First-principles data

the gas-phase ion-pair formation e⁻ + HNMe2 → NMe2⁺ (rearranged) + H⁻ + e⁻, parent molecule: dimethylamine by ωB97M-V//ωB97X-D3(BJ) (remark: not checked against measurements) -> thermochemical threshold E_th(0 K) 8.92 eV
Ti5Si3 [P63/mcm], Cr migration by the vacancy mechanism, on Ti's site, paired with a vacancy of Ti by RPBE on r2SCAN geometries (remark: not checked against measurements; activation energies built on it missed their lab check) -> energy barrier for migration parallel to [001] 2.88 eV, E_m (3D), upper bound 3.60 eV, peak energy of the highest impurity–vacancy exchange step, measured from the most strongly bound impurity–vacancy pair 3.15 eV
amorphous ternary oxide containing gallium and zinc in a mole ratio of 1 to 2, O atom (neighbours Zn at 1.95 Å (which has 4 O), Zn at 1.95 Å (4 O), Zn at 1.99 Å (3 O), Zn at 2.06 Å (4 O); 2.98 Å from the defect) at an O vacancy (charge 0; the missing O was bonded to 1 Ga and 2 Zn; nearest metals Zn at 1.3 Å, Ga at 1.6 Å, Zn at 1.7 Å, Zn at 3.4 Å and Ga at 3.5 Å), broadening of 1 eV, energy axis shifted so the ZnO peak matches experiment by r2SCAN with half a core hole (remark: such values missed their lab check; a learned potential made the glass) -> O K-edge absorption threshold (taken at a cross-section of 0.25 Mb) 531.65 eV, O K-edge XAS centroid (528–548 eV) 539.08 eV, 1st peak energy in O K-XANES (of 4 peaks) 535.3 eV, position of the 2nd of 4 oxygen K-edge absorption peaks 536.9 eV, position of the 3rd of 4 oxygen K-edge X-ray absorption peaks 540.1 eV, X-ray absorption peak energy E_p (O K edge, 4th of 4 peaks) 542.4 eV
the reaction Ni(CH2CHCH2)(Cp)* → Ni(cyclo[CCHCHCHCH])(CH2CHCH2)* + H* on Al-terminated Ni2Al3(10-11) by r2SCAN+rVV10//rev-vdW-DF2 (remark: this method puts whole depositions too far uphill; an adsorbate's ring lies on the surface, and has nearly left its metal) -> energy change of the surface reaction, each species adsorbed on its own -2.62 eV
amorphous ternary oxide containing indium and gallium in a mole ratio of 2 to 1, O atom (bonded to 3 In and 1 Ga; 3.87 Å from the defect) at interstitial H (charge +1; as a hydroxyl; nearest metals In at 2.6 Å, In at 2.8 Å, In at 2.8 Å, Ga at 3.3 Å and In at 3.6 Å) by HSE06 on r2SCAN geometries (remark: such values missed their lab check; a learned potential made the glass; the sign means little, as η is near 1) -> ¹⁷O C_Q -3.52 MHz
wurtzite AlN [P63mc], Zn on Al's site next to Zn on Al's site, charge 0, spin 1, about Cs symmetry by PBEsol on HSE06 geometries (remark: not a gapped ground state in this method; sensitive to the k-mesh) -> summed spin population Σρ(Al) 0.05 electrons, summed spin population Σρ(N) 1.81 electrons, summed spin population Σρ(Zn) 0.14 electrons
polar orthorhombic (Pca21) HfO2 with Ba on 6.25% of the cation sites and compensating vacancies on 3.12% of the O sites, clamped to the polar phase's (111) plane at 0% biaxial strain, in its own lowest orientation, one quasi-random Hf30Ba2O62 cell by DFT-LDA (remark: not checked against measurements) -> relative energy (polar Pca2_1 film = 0) 0.0 meV per formula unit
a-InGaZnO (In:Ga:Zn = 4:1:1), Zn atom (bonded to 4 O; to 5 O without the defect; 3.96 Å from the defect) at an O vacancy (charge +2; the missing O was bonded to 2 In and 1 Ga; nearest metals In at 2.0 Å, Ga at 2.1 Å, In at 2.7 Å, Zn at 3.1 Å and Ga at 3.1 Å) by LAK on r2SCAN geometries (remark: such values missed their lab check; a learned potential made the glass; the sign means little, as η is near 1) -> ⁶⁷Zn quadrupole coupling constant (C_Q) -15.4 MHz
wurtzite GaN [P63mc], Be on Ga's site next to Mn on Ga's site, in its lowest form at each charge by DFT (r2SCAN) (remark: not checked against measurements) -> relaxation volume in charge state -1 with the Fermi level at the valence band maximum -5.8 Å3, V_rel (q = -1, E_F = CBM) -11.5 Å3, formation energy shift per percent of tensile biaxial (001) strain, q = -1, at E_F = E_V 97 meV/%, strain sensitivity of the defect formation energy under [100] uniaxial tensile stress, signed minimum over orientations (q = -1, Fermi level at VBM) 31 meV/%, upper limit over orientations of the formation energy vs. tensile strain slope, uniaxial stress along [100], charge -1, Fermi energy at the valence band edge 37 meV/%
the reaction MoO2(acac)2* → MoO(acac)2* + O* on Mo(110) precovered with 9.1 CO per nm², 1.75 nm² cell, acac: acetylacetonate by rev-vdW-DF2 (remark: the barrier may be too high, as the path starts above the reactants' lowest state) -> transition-state Mo–O bond length for the bond being broken 2.84 Å, imaginary frequency of the transition state (magnitude, rigid slab) 109 cm⁻¹, Bader charge on the adsorbate in the transition state (net) -2.06 e, change in forward activation energy on including zero-point energy -0.04 eV
Ta4N5 [I4/m], Pt on N's site, the lowest of the inequivalent sites, rich limits set by the pure elements or spontaneous vacancies, ignoring other compounds by optB86b-vdW on r2SCAN geometries (remark: not checked against measurements) -> Pt impurity formation energy in the Ta-rich limit, referenced to bulk Pt 1.60 eV, Pt impurity formation energy in the N-rich limit, referenced to bulk Pt 3.64 eV
gaseous SeH, name: selenium monohydride by binary-encounter-Bethe (BEB) theory on G0W0 levels//ωB97X-D3(BJ) (remark: not checked against measurements) -> 70 eV total electron ionisation (EI) cross-section 4.85 Å², 100 eV total electron ionisation (EI) cross-section 4.44 Å², 200 eV total electron ionisation (EI) cross-section 3.23 Å², 500 eV total electron ionisation (EI) cross-section 1.77 Å², 1000 eV total electron ionisation (EI) cross-section 1.04 Å²
a single P adatom on Al(110) by r2SCAN+rVV10 (remark: not checked against measurements) -> adatom adsorption energy E_ads (gas-phase atom as zero, negative if bound) -4.615 eV
Si2N2O, Si knock-on, sinoite-type, a > b > c, 3 N + 1 O coordinated site, 200 atoms, T = 0 K, recoil ~3° off a bond line and tilted toward that bonded atom, 3° off the closest bond, 97° to the c axis, passing 0.1 Å from the O atom 1.6 Å ahead by r2SCAN molecular dynamics (remark: this method missed its lab check in oxides; from the kinematics of one head-on collision with a free atom) -> minimum xenon ion kinetic energy to reach the recoil threshold for any stable defect 53.6 eV, electron beam energy threshold for any lasting displacement damage 306 keV
gaseous SiH3(NiPr2), name: (diisopropylamino)silane (DIPAS) by binary-encounter-Bethe (BEB) theory on G0W0 levels//ωB97X-D3(BJ) (remark: not checked against measurements) -> k_ion (Maxwellian electrons, k_BT = 2 eV) 5.5e-16 m³/s, k_ion (Maxwellian electrons, k_BT = 3 eV) 4.5e-15 m³/s, k_ion (Maxwellian electrons, k_BT = 5 eV) 3.1e-14 m³/s, k_ion (Maxwellian electrons, k_BT = 10 eV) 1.7e-13 m³/s
(-111) facet of HfF4, reaction Hf* + 4 F* + 2 Al(CH3)3(g) → Hf vacancy + HfF2(CH3)2(g) + 2 AlF(CH3)2(g) at a top Hf atom (originally bonded to 6 F), 1.78 nm² slab cell by HSE06-D3(BJ)//r2SCAN+rVV10 (remark: r2SCAN+rVV10 missed its lab check on which materials etch) -> overall energy of reaction per atom etched 3.16 eV
Si0.5Ge0.5(100)-(2×1), with one H on each dimer atom, etch step (*GeH)(*Si)2SiH + H(g) → (*GeH)(*Si)SiH2 + *Si• (H• breaking the Si-Si back bond), at a site with one Si that starts bonded to H at 1.49, Si at 2.35, Si at 2.36 and Ge at 2.46 Å, whose 2.36 Å bond breaks, 1.22 nm² cell by r2SCAN+rVV10 (remark: one random arrangement of the alloy) -> interatomic distance between the newly bonded Si and H atoms in the product 1.50 Å
amorphous ternary oxide containing gallium and zinc in a mole ratio of 5 to 1, O atom (bonded to 2 Ga and 1 Zn; 3.39 Å from the defect) at an O vacancy holding two H (charge 0; as two H on metals; the missing O was bonded to 3 Ga; nearest metals Ga at 1.9 Å, Ga at 2.1 Å, Ga at 2.6 Å, Ga at 3.0 Å and Ga at 3.4 Å) by LAK on r2SCAN geometries (remark: such values missed their lab check; a learned potential made the glass) -> ¹⁷O C_Q 4.08 MHz
wurtzite GaN with Mg on 8.33% of the cation sites and Hf on 8.33% of the cation sites, (0001) film at -2% biaxial strain, one quasi-random Ga40Mg4Hf4N48 cell, uniform polarization reversal through the layered hexagonal structure by DFT-LDA (remark: not checked against measurements) -> polarization reversal barrier 551.4 meV per formula unit, end-point energy difference of the switching path (final minus initial) at fixed dopant arrangement 4.0 meV per formula unit, spontaneous polarisation along c, taken as half the switched charge 138.3 μC/cm2
polar o-Hf0.25Zr0.75O2 with 3.12% of the cations replaced by Ca and 1.56% of the O sites left vacant as compensation, stress-free cell, one SQS of composition Zr24Hf7CaO63, uniform +P to -P reversal, polar ↔ spacer layers by r2SCAN+rVV10 -> volume per cation at the transition state 33.95 Å3, calculated band gap E_g (at the transition state) 4.20 eV
monoclinic ZrO2, Au at the Zr position (Au_Zr), total magnetic moment 0 μB for q = +1 and 1 μB for q = 0 by DD-r2SCAN (remark: one charge is never the lowest (negative U); the carrier changes its orbital on the way; one vibration describes it poorly; the host also self-traps holes; from an extrapolated curve; such barriers missed their lab check, and real ones can be far lower) -> Marcus barrier height for hole trapping at the defect with charge 0 0.14 eV
reaction Al(CH3)2Cl2(a) + Cu(a) → Al(CH3)Cl2(a) + Cu(CH3)(a) on Al/Cu-terminated (001) η2-CuAl (axis setting b < c < a) by RPBE//rev-vdW-DF2 (remark: the saddle is only one stage's, and another may be higher; DFT didn't follow the whole path) -> ΔE‡ from the separately adsorbed reactants 0.73 eV
InGaAs2, Ga knock-on, CuAu-ordered zinc blende, PKA bonded to 4 As, 144-atom supercell, 0 K, recoil along [0.33 -1 -0.5], 25° from the nearest bond direction, impact parameter 1.0 Å to the As atom 2.3 Å ahead, single trajectory at E_PKA = 24.8 eV by r2SCAN molecular dynamics -> number of arsenic vacancies remaining 1, number of gallium vacancies remaining 0.00, number of indium vacancies remaining 0.00, total number of atoms left in interstitial, off-lattice or antisite positions 3, like-atom replacement count 1, final PKA displacement 4.8 Å
amorphous ternary oxide containing indium and gallium in a mole ratio of 1 to 1, O atom (bonded to 1 In and 2 Ga; 2.79 Å from the defect) at an O vacancy holding one H (charge -1; as H on metal; the missing O was bonded to 3 In and 1 Ga; nearest metals Ga at 1.5 Å, In at 2.4 Å, In at 2.4 Å, In at 2.5 Å and Ga at 3.6 Å) by HSE06 on r2SCAN geometries (remark: such values missed their lab check; a learned potential made the glass; it may ionize in a larger cell; metals trap two of the electrons, and in HSE06 such forms are almost never as stable as charge +1) -> ¹⁷O C_Q 5.73 MHz
monoclinic HfO2 [P21/c], Pd on Hf's site, charge -1, spin 1/2, about C1 symmetry, nucleus: O with 3 Hf at 2.14 to 2.29 Å and 1 Pd at 2.19 Å, 2.19 Å from the atom with the most spin by r2SCAN on HSE06 geometries -> ¹⁷O quadrupolar coupling constant C_Q -3.26 MHz, spin-up minus spin-down electron count in the atom's Voronoi cell 0.009 electrons
wurtzite ZnO, Te at the O position (Te_O), total magnetic moment 1 μB for q = +1 and 0 μB for q = 0 by hybrid DFT (HSE06) (remark: such energies were too low in their lab check) -> classical (Franck-Condon) emission energy for radiative electron capture at charge +1 1.04 eV, vertical optical ionization energy, electron to the conduction band, initial charge state 0 2.26 eV, vertical transition energy for radiative hole capture, initial charge state 0 0.29 eV, vertical optical ionization energy, hole to the valence band, initial charge state +1 1.51 eV
α-Al2O3(0001) hydroxylated to 15.3 bridging OH/nm², reaction O-H* + O-Y(OH)2* → (O)2Y(OH)* + H2O (condensation; following O-H* + YCp3 → O-Y(C5H5)2* + CpH and then O-Y(C5H5)2* + H2O → O-Y(C5H5)(OH)* + CpH and then O-Y(C5H5)(OH)* + H2O → O-Y(OH)2* + CpH; the grafted Y is bonded to one O and two OH of the surface), A_cell = 1.37 nm² by transition-state theory on RPBE//r2SCAN+rVV10 (remark: not checked against measurements; the products lie above the transition state) -> base-10 logarithm of the rate constant in s⁻¹ for crossing the activation barrier at 100 °C 4.3, base-10 logarithm of the rate constant in s⁻¹ for crossing the activation barrier at 200 °C 6.0, base-10 logarithm of the rate constant in s⁻¹ for crossing the activation barrier at 300 °C 7.1, base-10 logarithm of the rate constant in s⁻¹ for crossing the activation barrier at 400 °C 7.9
polar o-phase (Pca21) ZrO2 (001) film with 6 layers of metal ions and vacuum on both sides, c-axis polarization, 1×2 cell (53 Å²) containing 1 O vacancy and 2 Dy in place of Zr, the dopants in the outermost cation plane on the P+ side, with 2 OH⁻ adsorbed on P+ and 2 H⁺ on P− by LDA on r2SCAN+rVV10 geometries (remark: not checked against measurements; includes a lasting rearrangement of the host) -> E_sol per Dy (bixbyite Dy2O3 → monoclinic ZrO2) -0.223 eV per Dy
gas-phase reaction Al(CH3)ClI + HI → AlClI2 + CH4 by ωB97X-D3(BJ) -> H–C internuclear separation for the new bond in the second-listed product 1.10 Å, Mayer's bond order for the new hydrogen-carbon bond in the second-listed product 1.00
reaction MoH(Cp)* → MoH* + (Cp)* on Mo/Si-terminated tetragonal MoSi2(110) by harmonic transition-state theory on r2SCAN+rVV10//rev-vdW-DF2 (remark: the same calculation in rev-vdW-DF2 missed its lab check on barriers; the saddle has no imaginary mode on a rigid slab) -> lg(k_fwd/s⁻¹) at 200 °C -18.5, lg(k_fwd/s⁻¹) at 300 °C -12.8, lg(k_fwd/s⁻¹) at 400 °C -8.8, log₁₀(k_−1/s⁻¹), reverse step, per site with θ = 1 for each reacting adsorbate, T = 300 °C 8.9
PtSSe (S-Pt-Se from the bottom) on SnS2 bilayer in AbC BcA stacking, stacking sequence read from the bottom up, capital letters denote anions, lattice-matched by strain by rev-vdW-DF2 (remark: not checked against measurements) -> VBM relative to the vacuum level above -5.589 eV, conduction band minimum relative to the top vacuum level -4.768 eV
AlI2* + CuI* → AlI3* + Cu* on Al/Cu-terminated θ-CuAl2(101) by optB88-vdW//rev-vdW-DF2 (remark: the same calculation in rev-vdW-DF2 missed its lab check; a lower path, on which other bonds change too, may exist; only an estimate, as no saddle converged) -> ΔE‡ from the separately adsorbed reactants 0.38 eV